First-principles data

When the band of the O-H stretch of weakly hydrogen-bonded OH bonded to Si (one mode per cell) at the reacting site before the step O-HfCl3* + iPrOH → O-HfCl2(OiPr)* + HCl (earlier: HfCl4 binds at O-H and loses Cl as HCl) on Q³ α-cristobalite SiO<sub>2</sub>(101) surface (4.9 SiOH nm⁻²) (computational cell 1.6 nm² in area) is calculated with DFT (PBEsol) (remark: not checked against measurements; rough, from few k-points), the I<sub>IR</sub> per cell (in-plane, x + y) is 450 km/mol.
We ran r2SCAN+rVV10 on a Hf atom (bonded to H, 3 N and C, and to 2 Si of the surface) of intact adsorbed HfCp(NMe2)3 on pristine C54 TiSi<sub>2</sub>(001) (surface coverage 0.64 nm⁻²) (remark: the thin slab distorts; the surface is metastable, as it has a lower form; partly dissociated, with a bond stretched by over 18%; at best metastable, as a reacted form is lower) and found that its bond length d(Hf-H) is 1.99 Å, its distance from Hf to its nearest bonded N neighbour is 2.06 Å, its Hf-N bond length (max) is 2.25 Å, its bond length d(Hf-C) is 2.40 Å, its minimum Hf–Si bond distance to the substrate is 2.71 Å and its maximum bond length r<sub>max</sub>(Hf–Si_surf) is 2.99 Å.
We ran r2SCAN+rVV10//rev-vdW-DF2 on the reaction SiN(CH3)2* → N(CH3)2* + Si* on Ni/Si-terminated NiSi(010) (axes b < a < c) (remark: the same calculation in rev-vdW-DF2 missed its lab check) and found that its E<sub>TS</sub> − E<sub>IS</sub>, with the adsorbed reactant as initial state is 0.28 eV.
We ran rev-vdW-DF2 with HSE06 band edges on interstitial hydrogen in AlAs<sub>8</sub>Ga<sub>7</sub> (F-43m) (chemically ordered alloy, elemental reservoirs (Δμ<sub>i</sub> = 0 for all species)) (remark: a lower state may be missing; not checked against measurements) and found that its midgap formation energy is 1.35 eV and its equilibrium charge state for a mid-gap Fermi level is -1 e.
When a Zn atom (bonded to 4 O; 3.33 Å from the defect) at interstitial H (charge -1; as a hydroxyl; nearest metals Zn at 2.5 Å, In at 2.5 Å, Zn at 2.6 Å, In at 2.7 Å and Zn at 2.7 Å) in amorphous oxide of In and Zn in the atomic ratio 1:3 is calculated with r2SCAN meta-GGA (remark: such values missed their lab check; a learned potential made the glass; it may ionize in a larger cell; metals trap two of the electrons, and in HSE06 such forms are almost never as stable as charge +1), the electric quadrupole interaction constant C_Q(⁶⁷Zn) is 20.1 MHz and the electric field gradient asymmetry parameter is 0.10.
When the adsorbed product of the step O-H* + TiI4 → O-TiI3* + HI on hydroxyl-covered anatase TiO<sub>2</sub>(001) with a terminal OH density of 4.7 × 10¹⁴ cm⁻² (surface coverage 0.78 nm⁻²) is calculated with r2SCAN on r2SCAN+rVV10 geometries (remark: the real surface's full reconstruction is left out; the product may have lower forms), the vacuum level with the adsorbate relative to that of the adsorbate-free surface is 0.57 eV.
When an In atom (bonded to 5 O; 3.72 Å from the defect) at an O vacancy holding one H (charge -1; as H on metal; the missing O was bonded to 2 In and 1 Ga; nearest metals Ga at 1.6 Å, In at 1.7 Å, In at 2.4 Å, Zn at 3.3 Å and Zn at 3.7 Å) in amorphous In-Ga-Zn oxide (In:Ga:Zn = 5:1:6) is calculated with LAK on r2SCAN geometries (remark: such values missed their lab check, which had only other elements; a learned potential made the glass; it may ionize in a larger cell; metals trap two of the electrons, and in HSE06 such forms are almost never as stable as charge +1; the sign means little, as η is near 1), the ¹¹⁵In nuclear quadrupole coupling constant (C_Q) is 400 MHz.
We ran r2SCAN meta-GGA on interstitial Li at the P core of the 90° Shockley partial in InP (F-43m) (Burgers vector 1/6⟨112⟩, line along ⟨110⟩, glide plane (111), core structure: glide set, with the double-period reconstruction, one defect per 16.7 Å of line) (remark: not checked against measurements; includes the potential of a charged line, which depends on the cell) and found that its core-site defect level (+1/-1) above bulk E<sub>v</sub> is 0.73 eV.
When vacant Ga site near the interface of pseudomorphic Al<sub>0.25</sub>Ga<sub>0.75</sub>N on GaN(0001) (depth 3.6 Å in GaN, interface 1, Ga-polar (0001) surface of GaN facing Al<sub>0.25</sub>Ga<sub>0.75</sub>N, 4 N first neighbours, Fermi level at GaN VBM, relative to α-Ga) is calculated with HSE06 hybrid DFT (remark: one site in one model; a broken-symmetry spin state; a hybrid's energy for a metal is a doubtful reference; not checked against measurements), the E^f (q = +1) is 7.14 eV.
When the reaction B2H6(g) → BH3* + BH3(g) (dissociative adsorption; one BH3 stays on the Ge atom) at the two atoms of one dimer (bare Ge and bare Sn) on 2×1-reconstructed Ge(001), otherwise H-terminated (slab model with a 2.56 nm² lateral cell) is calculated with RPBE//r2SCAN+rVV10 (remark: not checked against measurements), the reactant adsorption energy (negative if bound) is 0.23 eV, the energy of the separated products relative to the separated reactants is 1.26 eV and the ΔE<sub>rxn</sub> from the separated reactants to the separated products, at the most favourable site found is 1.15 eV.
When the etch step (*Si)SiF3 + Cl(g) → *Si• + SiClF3(g) (Cl• breaking the last Si-Si back bond; once the site has reacted with 2 F2) on Si(110), with one F on each top Si atom (1.25 nm² cell) is calculated with HSE06-D3(BJ)//r2SCAN+rVV10 (remark: not checked against measurements; without the halogen atom's spin-orbit coupling), the reactant adsorption energy before reaction (negative means binding) is -0.11 eV, the ΔE (separated reactants → separated products) is -3.39 eV and the ΔE from separated reactants to adsorbed products, prior to desorption is -3.68 eV.
We ran RPBE on r2SCAN geometries on vacancy-mediated potassium diffusion in Al<sub>2</sub>Cu (I4/mcm) (occupying the Al lattice site, associated with a missing Al atom) (remark: not checked against measurements; activation energies built on it missed their lab check) and found that its migration energy along [001] is 1.81 eV, its upper bound on the barrier to 3D long-range migration, E<sub>m</sub> is 1.83 eV and its peak energy of the highest impurity–vacancy exchange step, measured from the most strongly bound impurity–vacancy pair is 1.63 eV.
We ran HSE06 hybrid DFT on La on Al's site next to interstitial O in alpha-Al2O3 (R-3c) (charge +1, spin 1/2, about C1 symmetry, nucleus: O with 4 Al at 1.82 to 1.99 Å, 2.96 Å from the atom with the most spin) and found that its a<sub>iso</sub>(¹⁷O) is -2.71 MHz, its ¹⁷O anisotropic hfi parameter (A∥ − a)/2 is -2.01 MHz, its oxygen-17 quadrupole coupling constant (QCC) is 2.67 MHz, its asymmetry parameter η is 0.12, its local spin population from Voronoi analysis is 0.009 electrons and its net p-electron spin within the atom's projector augmented-wave sphere is 0.008 electrons.
We ran r2SCAN+rVV10//rev-vdW-DF2 on Mo(C<sub>6</sub>H<sub>6</sub>)<sub>2</sub> bound to the (001) face of β-Mo<sub>2</sub>N terminated by both molybdenum and nitrogen (remark: the same calculation in rev-vdW-DF2 missed its lab check on binding energies; an adsorbed state has a lower form, perhaps behind a barrier) and found that its ΔG<sub>ads</sub> (harmonic approximation, 300 °C, 10 Pa) is -0.38 eV and its ΔG<sub>ads</sub> (harmonic approximation, 400 °C, 10 Pa) is -0.12 eV.
When a Ga atom (bonded to 4 O; to 5 O without the defect; 3.54 Å from the defect) at interstitial H (charge -1; as H on metal; nearest metals Ga at 1.5 Å, Ga at 2.4 Å, Ga at 2.6 Å, Ga at 3.0 Å and Ga at 3.1 Å) in amorphous oxide of Ga and Zn in the atomic ratio 5:1 is calculated with r2SCAN meta-GGA (remark: not checked against measurements; a learned potential made the glass; usually not the lowest form at this charge; without the cell's charged background, about 0.2 eV higher per unit of positive charge; with the core hole its sign may differ), the initial-state Ga 1s core-level shift (CLS) from the mean Ga binding energy in the defect-free film is -0.46 eV and the initial-state gallium 1s core-electron binding energy minus that of the same atom without the defect is -0.52 eV.
When oxygen at the nitrogen position neighboring silicon at the aluminum position in wurtzite AlN (charge +1, spin 1/2, about Cs symmetry, nucleus: Al with 1 O at 1.82 Å and 3 N at 1.86 to 1.89 Å, 3.35 Å from the atom with the most spin, mean of 2 alike) is calculated with HSE06 hybrid DFT (remark: this charge is never the stable one), the ²⁷Al C<sub>Q</sub> is 6.41 MHz, the asymmetry parameter η is 0.80 and the local spin population from Voronoi analysis is 0.009 electrons.
We ran HSE06 on r2SCAN+rVV10 geometries on a free-standing (100) film of 6 cation layers cut from cubic (fluorite, Fm-3m) CeO2 (in-plane lattice relaxed, with areas as cut, bare) (remark: not checked against measurements; the k-mesh can miss a band edge) and found that its bulk-referenced electron affinity (average of the two surfaces) is 4.96 eV.
We ran r2SCAN+rVV10 on a single Re adatom on bare RuO2(110) (including any reaction with the surface) (remark: this method missed its lab check; it reacts with the surface, and a lower structure may well be missing; the slab's magnetism may be an artefact) and found that its adsorption energy relative to the isolated gas-phase atom (positive = exothermic) is 6.84 eV.
When HCO adsorbed on Mo(321) precovered with 2.7 CH2CHCH2 per nm² (1.11 nm² cell) is calculated with rev-vdW-DF2, the sum of net atomic Bader charges over the adsorbate is -1.08 e, the change in work function due to adsorption is 0.07 eV and the harmonic ν<sub>max</sub> of the adsorbate is 2878 1/cm.
When a surface Zn atom (bonded to 3 O, and to Si of the adsorbate; 0.3 Å above the adsorbate-free surface's top heavy atom) beside the adsorbed product of the step SiCl3* → SiCl2* + Cl* (earlier: Si2Cl6 dissociates at its bond to SiCl3; SiCl3 = trichlorosilyl) on wurtzite (B4) ZnO with a bare (10-10) surface (surface coverage 0.75 nm⁻²) is calculated with PBEsol ΔSCF on r2SCAN+rVV10 geometries (remark: its lab check passed, but had no case like this; the product may have lower forms), the zinc 2p3/2 core-electron binding energy shift (ΔCEBE) from the same level in the substrate is 0.51 eV.
When an O atom (bonded to 1 Ga and 3 Zn; 2.93 Å from the defect) at an O vacancy holding one H (charge +1; as H on metal; the missing O was bonded to 1 Ga and 3 Zn; nearest metals Ga at 1.9 Å, Zn at 2.1 Å, Zn at 2.7 Å, Ga at 2.8 Å and Zn at 3.1 Å) in amorphous oxide of Ga and Zn in the atomic ratio 1:1 is calculated with LAK on r2SCAN geometries (remark: such values missed their lab check; a learned potential made the glass), the NQCC C_Q for ¹⁷O is 3.25 MHz.
We ran r2SCAN+rVV10 on rev-vdW-DF2 geometries on an ordered monolayer of the thiol C18H38S (R-SH → RS* + ½ H2, R = octadecyl) on unfunctionalized RuAl(110) (areal density 3.99 nm⁻², 1-molecule supercell) (remark: this kind of calculation missed its lab check; r2SCAN+rVV10's magnetism here may be an artefact; such changes were mostly too negative) and found that its work function difference (coated minus uncoated) is -1.25 eV.
When the recoil ejection of S from the surface of rearranged form of bare monoclinic HfO2(001), then modified (O replaced by S: 11.4 per nm²) (kick along the outward normal to the S atom, which has 6 S-Hf bonds to the surface and lies 1.84 Å below the highest atom, 1.06 nm² cell at 0 K, one trajectory after a recoil of 10.09 eV) is calculated with r2SCAN molecular dynamics, the restoring force on the sulfur atom at t = 72.79 fs is 1.25 eV/Å, the restoring force on the sulfur atom at t = 96.79 fs is 0.62 eV/Å, the restoring force on the sulfur atom at t = 129.79 fs is 0.23 eV/Å and the restoring force on the sulfur atom at t = 171.79 fs is 0.10 eV/Å.
We ran collision-limit rate theory on PW6B95-D3(BJ)//ωB97X-D3(BJ) on HfF<sub>4</sub> + CH<sub>3</sub>CH<sub>2</sub>OH → Hf(CH<sub>3</sub>CH<sub>2</sub>O)F<sub>3</sub> + HF (gas-phase protonolysis) (remark: the same calculation in ωB97M-V missed its lab check on rates; no saddle was found, and the real rate may be far lower) and found that its log10 k<sub>∞</sub> at 100 °C (upper limit, k<sub>∞</sub> in cm³ molecule⁻¹ s⁻¹) is -12.9, its log10 k<sub>∞</sub> at 200 °C (upper limit, k<sub>∞</sub> in cm³ molecule⁻¹ s⁻¹) is -12.1, its log10 k<sub>∞</sub> at 300 °C (upper limit, k<sub>∞</sub> in cm³ molecule⁻¹ s⁻¹) is -11.7 and its log10 k<sub>∞</sub> at 400 °C (upper limit, k<sub>∞</sub> in cm³ molecule⁻¹ s⁻¹) is -11.3.
We ran ωB97X-D3(BJ) on the gas-phase ligand exchange SiHCl(CH3)2 + Al(CH3)3 → SiH(CH3)3 + Al(CH3)2Cl and found that its entropy change of the reaction at 298 K and 1 bar is -8.0 J/(mol K) and its zero-point energy difference (products minus reactants) is 4.0 kJ mol⁻¹.
We ran LAK on r2SCAN geometries on an O atom (bonded to 2 In and 1 Zn at 1.95 to 2.09 Å) in amorphous oxide of In and Zn in the atomic ratio 1:1 (defect-free, melt-quenched sample 7) (remark: such values missed their lab check; a learned potential made the glass) and found that its NQCC C_Q for ¹⁷O is 3.89 MHz.
We ran RPBE at r2SCAN's lattice on oxygen at the nitrogen position neighboring interstitial fluorine in α-GaN (charge 0, Cs symmetry, local vibrational mode: the highest of 5, mostly of atoms other than the defect's O and F) (remark: may lie within the host's longitudinal optical band) and found that its harmonic mode frequency ω (72-site supercell, Brillouin zone sampled at one point) is 780 1/cm.
When TaBr<sub>5</sub> adsorbed on the Al-terminated Al<sub>3</sub>Ta(110) surface precovered with 17.2 Al atoms/nm² (slab area 1.4 × 10⁻¹⁴ cm² per cell) is calculated with optB88-vdW//rev-vdW-DF2 (remark: the same calculation in rev-vdW-DF2 missed its lab check on clean surfaces), the E<sub>ads</sub> (negative if bound) is -1.51 eV and the coverage-induced change in adsorption energy from the clean surface (positive if weaker) is 0.86 eV.
When aluminum at the zirconium position neighboring chlorine at the oxygen position in monoclinic O<sub>2</sub>Zr (charge +1, spin 1/2, on the O site with 3 Zr at a mean 2.09 Å, about C1 symmetry, nucleus: O with 1 Al at 1.97 Å and 3 Zr at 2.18 to 2.60 Å, 2.65 Å from the atom with the most spin) is calculated with DD-PBE0 on HSE06 geometries (remark: this charge is never the stable one), the a<sub>iso</sub>(¹⁷O) is -8.97 MHz, the ¹⁷O anisotropic hfi parameter (A∥ − a)/2 is -8.90 MHz and the local spin population from Voronoi analysis is 0.051 electrons.
When the reaction CH3CH2OH* → CH3CHOH* + H* on Ru(0001) precovered with 1.3 dmpd per nm² (1.59 nm² cell, dmpd: 2,4-dimethylpentadienyl) is calculated with RPBE//rev-vdW-DF2, the reverse barrier height, E<sub>b</sub>,rev, from products at infinite separation on the surface is 0.71 eV.
We ran DFT (PBEsol) on wurtzite AlN with Mg on 16.7% of the cation sites and Ti on 16.7% of the cation sites ((0001) film at +2% biaxial strain, one quasi-random Al32Mg8Ti8N48 cell, uniform polarization reversal through the layered hexagonal structure) (remark: not checked against measurements) and found that its polarisation switching barrier is 96.4 meV per formula unit, its ΔE(reversed − initial), same dopant site occupancy is -2.0 meV per formula unit and its c-axis spontaneous polarization, half the polarization change on switching is 110.6 μC/cm2.
We ran optB88-vdW//rev-vdW-DF2 on CH<sub>3</sub>CH<sub>2</sub>I* → C<sub>2</sub>H<sub>5</sub>* + I* on Ir(111) already carrying 2.9 × 10¹⁴ PF<sub>3</sub>/cm² (slab area 1.03 × 10⁻¹⁴ cm² per cell) (remark: the same calculation in rev-vdW-DF2 missed its lab check on clean surfaces' barriers) and found that its E<sub>TS</sub> − E<sub>IS</sub>, with the adsorbed reactant as initial state is 0.72 eV, its reverse barrier height, E<sub>b</sub>,rev, from products at infinite separation on the surface is 1.84 eV and its transition-state energy relative to that on the clean surface, both referenced to the gas phase is 0.28 eV.